Calculated properties

compound  space group  case  functional  remark  result
LiTbSe2  R-3m  Li on Tb's site  r2SCAN with HSE06 band edges  further charges may be stable; 4f levels left out  (0/2-) level relative to the valence band maximum 0.41 eV; (0/2-) level's depth below the conduction band minimum 1.90 eV
Ba(BF4)2  C2/m  Na on Ba's site  r2SCAN with HSE06 band edges  further charges may be stable  unpaired-electron count n_unp at a net charge of 0 1; unpaired-electron count n_unp at a net charge of -1 0.00